DFT results

According to DFT-r2SCAN, intermetallic SrTa₂Ir₂ [No. 139] (wavelength: 633, thickness: 10) has a minimum plasma energy over polarizations of 2.84 eV, an ωp,mid/ωp,max (principal values) of 1, a reflectance R at λ = 633 nm of 42 %, a Q_LSP (−ε′/ε″) at 633 nm of 0.00, a lightness L* of 70 and an a* (+ red, − green) of 3.
According to DFT-r2SCAN, Ta4GaC3 [P63/mmc] (wavelength: 633, thickness: 10) has a minimum plasma energy over polarizations of 3.51 eV, an ωp,mid/ωp,max (principal values) of 1, a reflectance R at λ = 633 nm of 56 %, a Q_LSP (−ε′/ε″) at 633 nm of 0.00, a lightness L* of 81 and an a* (+ red, − green) of -4.